Calculated properties

Compound	Symmetry	System	Theory	Lowest optical phonon at the zone centre (negative if imaginary) [cm⁻¹]
AuAgHg2	Fm-3m	on the lattice of AuAgGa2	GGA-PBE	98.36
CdI2-type HfSe₂	-	-	LDA	95.50
Cu2InAlO4	P-3m1	-	r²SCAN	52.34
hexagonal LaCl₃	-	-	revPBE+D3	82.71